Simulation summary

We ran HISS on PtSnS2Se2 in Cm and found that its calculated E_gap is 1.61 eV.

When the antimony oxysulfide (100) surface in Cmc21 (slab thickness = 5.8 Å) is calculated with DFT-HSE06 (remark: doubtful: the cells may differ in a second way, such as a distortion that only some of them made, so their differences needn't come from the stated change), the calculated E_gap is 1.51 eV.